DFT results

amorphous phase of As2Se3, one Ar atom, at the minimum-energy site of one simulation cell, centre 2.79 Å from the closest atom of the guest-free glass, closest contact Ar···Se = 3.57 Å
functional: rev-vdW-DF2 on r2SCAN+rVV10 geometries
remark: not checked against measurements; a learned potential made the glass
binding energy of the dissolved species in the host (free gas as zero, negative if bound): -0.13 eV

aqueous oxidation of the Si-H bond of Si(OSiH3)2(SiH3)-H (a cluster model of silicon's native oxide) by peracetic acid with HF, +3 explicit H2O, [preassociated etchant] = 1 M, stepwise oxidation
functional: ωB97M-V/SMD//B3LYP-D4
remark: this method missed its lab check
ΔG‡ at 25 °C (maximum rise in G from the reactants or any prior minimum): 105.0 kJ/mol
log10 of the Eyring rate constant per bond (s⁻¹) at 25 °C and 1 M preassociated etchant: -5.6

the reaction MoBr4* + H* → MoBr3* + HBr* on Mo/Si-terminated tetragonal MoSi2(110)
functional: r2SCAN+rVV10//rev-vdW-DF2
remark: this method puts whole depositions too far uphill
surface reaction energy ΔE, each adsorbate in its own cell: 1.81 eV

surface reaction CH2OH_ads → CHOH_ads + H_ads on single-crystal Ir(100)
functional: rev-vdW-DF2
remark: the saddle is mainly another motion than the bond's breaking
carbon-hydrogen distance in the activated complex (bond being broken): 1.15 angstrom
TS imaginary mode frequency with a frozen slab (absolute value): 128 cm⁻¹
transition-state net Bader charge of the adsorbate: 0.00 e
zero-point energy contribution to the forward activation barrier: -0.08 eV

vapor-phase ligand metathesis of SiH(CH2CH3)2(CH3) with Zn(C2H5)2 giving SiH(CH2CH3)3 and Zn(C2H5)(CH3)
functional: r2SCAN-D4//ωB97X-D3(BJ)
remark: not checked against measurements
ΔH‡ (298 K, singlet path, vs. separated reactants): 168.3 kJ/mol

substitutional H on an O site in amorphous indium titanium oxide (In/Ti = 5/1), two H–In bonds (1.95 Å, 2.05 Å), first O neighbour of H at 2.52 Å, defect in the +1 charge state
functional: r²SCAN
remark: a learned potential made the glass; this method's wavenumbers just missed their lab check
highest hydrogen mode frequency, harmonic: 1262 cm⁻¹
Bader atomic charge of H: -0.47 e

otherwise H-terminated Si(110), band of the wag of GeH2 bonded to Ge and Si (mixed with the bend of SiH bonded to three Si; one mode per cell) at the reacting site after the step Ge2H6(g) → Ge2H5* + H* (at two bonded surface atoms (bare Si and bare Si)), 1.3 nm² surface cell
functional: GGA-PBEsol
remark: not checked against measurements; the product may have lower forms
infrared intensity per cell for polarization perpendicular to the surface: 9.6 km/mol

clean Re(0001) single-crystal surface, ordered monolayer of the amine C6H7N (R-NH2 → RNH2*, R = phenyl), areal density 4.36 nm⁻², 2-molecule supercell
functional: optB88-vdW on rev-vdW-DF2 geometries
remark: not checked against measurements; noisy by about 0.05 eV
WF of the uncoated surface: 5.26 eV

Cl on O's site in amorphous In-Ga-Zn oxide (In:Ga:Zn = 1:4:1), mean over sites, Fermi level at the conduction band minimum, against ½Cl2 and ½O2
functional: HISS
remark: a learned potential made the glass; not checked against measurements; some of its traps are shallow in r2SCAN, and may ionise in a larger cell
formation energy in charge state -1: 3.32 eV

phosphorus on the silicon site near the SiO2/Si3N4 interface, site in the amorphous SiO2 film, 0.9 Å off interface 2, bonds to 1 nitrogen and 3 oxygen
functional: HSE
remark: one site in one model; this method missed its lab check
(+1/-1) charge transition level above the a-Si3N4 VBM: 2.44 eV
separation between the amorphous Si3N4 conduction-band edge and the +1/-1 trap level, EC − Et: 2.00 eV
(+1/-1) charge transition level above the a-SiO2 VBM: 4.78 eV
separation between the amorphous SiO2 conduction-band edge and the +1/-1 trap level, EC − Et: 2.69 eV

amorphous multicomponent oxide with In, Ga and Zn cations in a mole ratio of 1:1:2, O atom (bonded to 1 Ga and 3 Zn at 1.88 to 2.08 Å), sample 7, generated by quenching, no defect introduced
functional: LAK on r2SCAN geometries
remark: such values missed their lab check; a learned potential made the glass
NQCC C_Q for ¹⁷O: -2.79 MHz

NiCp(NO) adsorbed on Al/Ni-terminated NiAl(110) precovered with 2.1 CH3CH(CH2)CH3 per nm², supercell area of 0.94 nm²
functional: RPBE//rev-vdW-DF2
remark: the same calculation in rev-vdW-DF2 missed its lab check on clean surfaces
adsorption energy ΔE_ads (exothermic negative): -0.25 eV
adsorption energy relative to that on the clean surface (positive = destabilized): 0.32 eV